Simulation summary

[DFT (r2SCAN)] SrCuSb2O5 in P-3: magnetic moment = 0.0 μ_B/atom
[r²SCAN+rVV10] Ge2TaSe4 in P-6m2: magnetic moment = 0.0 μ_B/atom
[r²SCAN+rVV10] Ga2SiTe in I-42d: magnetic moment = 0.0 μ_B/atom
[DFT (r2SCAN)] Nb2Mn2Fe2Si5 in Ibam: magnetic moment = 0.0 μ_B/atom
[hybrid DFT (HSE06)] HgCdSi2P4 in I-4: magnetic moment = 0.0 μ_B/atom
[DFT (PBEsol)] La2PdGe2 in I41/amd: magnetic moment = 0.0 μ_B/atom
[DFT (r2SCAN)] Rh4O3 in I41/amd (remark: the magnetic order is undecided): magnetic moment = 0.1 μ_B/atom
[r²SCAN+rVV10] Pt2Se in Pm (remark: the magnetic order is undecided): magnetic moment = 0.0 μ_B/atom
[DFT (r2SCAN)] Fe3Ir8Ge in P-62m: magnetic moment = 0.0 μ_B/atom
[r²SCAN+U] CuAuCrO5 in I4/mmm: magnetic moment = 0.0 μ_B/atom
[DFT (r2SCAN)] BaPdO2 in Pnma: magnetic moment = 0.0 μ_B/atom
[r²SCAN+D4] (C2H5ON)(As4O6) in P-1: magnetic moment = 0.0 μ_B/atom